First-principles data

PBEsol on r²SCAN+rVV10 geometries predicts that Y substituting for Hf at the 180° domain wall on (010) in ferroelectric orthorhombic (Pca2_1) Hf0.5Zr0.5O2 (with the tetragonal pattern reversed and the polar layers in register, which is locally Pbca, cations ordered in planes that alternate along c, at +1% biaxial strain across the polar axis, charge -1, defect at (0, 0, 0) of the non-polar parent's cell, one defect per 53 Å² of wall) (remark: not checked against measurements; uncorrected for its images' field, which can attract the wall) has a binding energy to the wall (positive if they attract) of 0.046 eV and a size of its energy difference between the two domains of 0.000 eV.

PBEsol on r²SCAN+rVV10 geometries predicts that La substituting for Hf at the 180° domain wall on (100) in ferroelectric orthorhombic (Pca2_1) Hf0.5Zr0.5O2 (with the tetragonal pattern reversed and the polar layers in register, cations ordered in planes that alternate along c, charge -1, defect at (0, 0, 0) of the non-polar parent's cell, one defect per 51 Å² of wall) (remark: not checked against measurements; the wall slides freely from some places; uncorrected for its images' field, which can attract the wall) has a binding energy to the wall (positive if they attract) of 0.342 eV.

HSE06 on r²SCAN+rVV10 geometries predicts that Sr substituting for Hf at the 180° domain wall on (100) in ferroelectric orthorhombic (Pca2_1) HfO2 (defect of charge -2 at (0, 0, 0) in paraelectric parent coordinates, one per 51 Å² of wall, tetragonal pattern unreversed, polar layers unshifted) (remark: not checked against measurements; the fixed cell favours places midway through a step; uncorrected for its images' field, which can attract the wall) has a binding energy to the wall (positive if they attract) of 0.163 eV.

HSE06 on r²SCAN+rVV10 geometries predicts that Gd on the Al site at the 180° domain boundary on the (10-10) plane in wurtzite AlN (IDB*-type inversion domain wall (zigzag), defect in the 0 charge state, areal defect density 1/93 Å⁻²) (remark: not checked against measurements) has a binding energy to the wall (positive if they attract) of 0.032 eV and a size of its energy difference between the two domains of 0.000 eV.

PBEsol on r²SCAN+rVV10 geometries gives a vacancy of oxygen at the 180-degree domain wall on (010) in polar orthorhombic (Pca21) HfO2 (defect of charge +2 at the 4-coordinated O site (0.25, 0.25, 0.25) in paraelectric parent coordinates, one per 53 Å² of wall, tetragonal pattern unreversed, polar layers unshifted) (remark: not checked against measurements; the wall slides freely from some places; uncorrected for its images' field, which can attract the wall) a binding energy to the wall (positive if they attract) of 0.758 eV.

PBEsol on r²SCAN+rVV10 geometries gives an Mg_Al + O_N complex at the (11-20)-plane 180° domain wall in wurtzite AlN (one defect pair per 107 Å² of armchair inversion boundary, overall charge 0, nonpolar parent-cell positions (0.333, 0.667, 0) and (-0.333, 0.333, 0)) (remark: not checked against measurements) a binding energy to the wall (positive if they attract) of 0.104 eV and a size of its energy difference between the two domains of 0.000 eV.

PBEsol on r²SCAN+rVV10 geometries gives Al in place of Hf at the head-to-tail 90° domain wall on (011) in polar orthorhombic (Pca21) HfO2 (a twin that exchanges b and c, by the operation (a,c,b), charge -1, defect at (0.5, 0.5, 0) of the non-polar parent's cell, one defect per 74 Å² of wall) (remark: not checked against measurements; the two domains differ here, though by symmetry they shouldn't; the periodic cell distorts the wall's potential step; the wall slides freely from some places; the wall is held partway through a step, so it depends on the defects' spacing; uncorrected for its images' field, which can attract the wall) a binding energy to the wall (positive if they attract) of 0.177 eV.

HSE06 on r²SCAN+rVV10 geometries gives O on the N site at the 180° domain boundary on the (21-30) plane in wurtzite AlN (IDB*, 1 kink/2½ cells, kinks shift with the DW step, ε_biaxial = +4% ⊥ polar axis, q = +1, 1 defect/83 Å² of DW) (remark: not checked against measurements; uncorrected for its images' field, which can attract the wall) a binding energy to the wall (positive if they attract) of 0.104 eV and a size of its energy difference between the two domains of 0.000 eV.

HSE06 on r²SCAN+rVV10 geometries predicts that As on the N site at the 180° domain boundary on the (10-10) plane in wurtzite GaN (IDB*-type inversion domain wall (zigzag), defect in the 0 charge state, areal defect density 1/99 Å⁻²) (remark: not checked against measurements) has a binding energy to the wall (positive if they attract) of 0.025 eV and a size of its energy difference between the two domains of 0.000 eV.

r²SCAN on r²SCAN+rVV10 geometries gives a vacancy of O at the 180° domain wall on (10-10) in wurtzite ZnO (the zigzag inversion boundary IDB*, charge +2, one defect per 201 Å² of wall) (remark: not checked against measurements; uncorrected for its images' field, which can attract the wall) a binding energy to the wall (positive if they attract) of 0.270 eV and a size of its energy difference between the two domains of 0.002 eV.

HSE06 on r²SCAN+rVV10 geometries predicts that B substituting for Hf at the 180° domain wall on (010) in ferroelectric orthorhombic (Pca2_1) Hf0.5Zr0.5O2 (tetragonal distortion in antiphase across a Pbca-like boundary, polar layers not offset, cation planes alternating along the c axis, net charge -1, defect at nonpolar parent coordinates (0, 0, 0), 53 Å² of boundary per defect) (remark: not checked against measurements; uncorrected for its images' field, which can attract the wall) has a binding energy to the wall (positive if they attract) of 0.360 eV and a size of its energy difference between the two domains of 0.001 eV.

PBEsol on r²SCAN+rVV10 geometries gives the (Mg_Al + Hf_Al) pair at the 180° (10-10) DW in wz-AlN ({10-10} inversion domain boundary, IDB* structure, charge state q = 0, defect at (0.333, 0.667, 0) and (-0.667, -0.333, 0) in fractions of the nonpolar parent cell, defect coverage one per 93 Å²) (remark: not checked against measurements) a binding energy to the wall (positive if they attract) of 0.081 eV and a size of its energy difference between the two domains of 0.000 eV.

r²SCAN+rVV10 predicts that Ce substituting for Hf at the 180° domain wall on (010) in ferroelectric orthorhombic (Pca2_1) HfO2 (defect at (0, 0, 0) of the nonpolar prototype cell, charge state 0, one per 53 Å² of a Pbca-type wall that reverses the tetragonal pattern and keeps polar-layer registry) (remark: not checked against measurements) has a binding energy to the wall (positive if they attract) of 0.018 eV and a size of its energy difference between the two domains of 0.000 eV.

HSE06 on r²SCAN+rVV10 geometries gives Si substituting for Hf at the 180° domain wall on (010) in ferroelectric orthorhombic (Pca2_1) Hf0.5Zr0.5O2 (domains sharing one tetragonal pattern with their polar layers in register, cation types alternating plane by plane along c, charge 0, defect site (0, 0, 0) of the paraelectric parent cell, wall coverage of one defect per 53 Å²) (remark: not checked against measurements; the defect partly reverses its neighbours) a binding energy to the wall (positive if they attract) of 0.847 eV and a size of its energy difference between the two domains of 0.001 eV.

r²SCAN+rVV10 gives t-BaTiO3 with V_Ba at the 180° DW on (100) (strained to match SrTiO3 in a and b, defect carrying charge -2 at (0, 0, 0) in units of the non-polar parent's lattice vectors, sheet density of one defect per 65 Å² of wall) (remark: not checked against measurements; uncorrected for its images' field, which can attract the wall) a binding energy to the wall (positive if they attract) of 0.012 eV and a size of its energy difference between the two domains of 0.000 eV.

LDA on r²SCAN+rVV10 geometries predicts that Li on the Zn site at the 180° domain boundary on the (10-10) plane in wurtzite ZnO (IDB*-type inversion domain wall (zigzag), defect in the -1 charge state, areal defect density 1/101 Å⁻²) (remark: not checked against measurements; uncorrected for its images' field, which can attract the wall) has a binding energy to the wall (positive if they attract) of 0.067 eV and a size of its energy difference between the two domains of 0.000 eV.